With PBEsol, we obtain for monoclinic CrMo2C2 (C2/m) a mean atomic volume of 10.7 Å^3/atom. With PET-MAD-S 1.6+D3(BJ) (machine-learned potential), we obtain for tetragonal SrCaIn2Al2Te8 (P422) a mean atomic volume of 33.6 Å^3/atom. With SevenNet-0 (machine-learned potential), we obtain for monoclinic Ru2IrCo4 (Cm) a mean atomic volume of 12.6 Å^3/atom. Calculations on orthorhombic Pb2SnS3 (Pmmn) with PBEsol yield a mean atomic volume of 25.1 Å^3/atom.